Crystal	Symmetry	Case	Theory	Result
CaAs2P	C2/m, monoclinic	-	r2SCAN meta-GGA	net spin moment 0.00 μB/atom
Mo12TaSc7O48	P1, triclinic	-	r2SCAN meta-GGA	enthalpy of formation -2.62 eV per atom
Fe5B2	Cmmm, orthorhombic	interstitial zinc	r2SCAN meta-GGA	change in total magnetic moment of the cell on adding one Zn atom -0.30 Bohr magnetons
NiGdO2	P21/m, monoclinic	-	r2SCAN meta-GGA	enthalpy of formation -2.41 eV per atom